DFT results

CoBeB (space group No. 189), (11-21) face
functional: r²SCAN
surface energy σ: 2.00 J/m2

ordered Na0.2Li0.8F (space group No. 166)
functional: r2SCAN, harmonic
lowest Γ-point optical phonon frequency (r2SCAN, negative if imaginary): 106 cm^-1
largest vibrational wavenumber at the Brillouin-zone centre (r2SCAN, LO shift omitted): 621 cm^-1
lowest phonon frequency at cell-doubling wave vectors from r2SCAN (negative values denote imaginary modes): 54 cm^-1
frequency of the leading phonon instability in r²SCAN (negative, 0 if no mode is unstable): 0 cm^-1
highest r2SCAN phonon frequency: 628 cm^-1
r²SCAN mean phonon frequency: 306 cm^-1

LuCu6Ta7O22 (space group No. 5), (001) face
functional: r2SCAN+U
surface energy σ: 1.26 J/m2

rock-salt AgF (space group No. 225)
functional: HSEsol
net magnetization: 0.00 Bohr magnetons per atom

HfTa5C5 (space group C2/m)
functional: r²SCAN
shear modulus of elasticity: 184 GPa
Young's modulus of elasticity: 455 GPa

Nb19Ge5 (space group P2/m), (010) surface
functional: r²SCAN
surface energy σ: 2.25 J/m2

ordered Ge0.5Si0.5As (space group No. 156)
functional: r2SCAN+rVV10
shear modulus of elasticity: 25 GPa
Young's modulus of elasticity: 60 GPa

apatite-type Pb3Y2Si3O12
functional: r²SCAN
formation energy from the elements: -2.80 eV/atom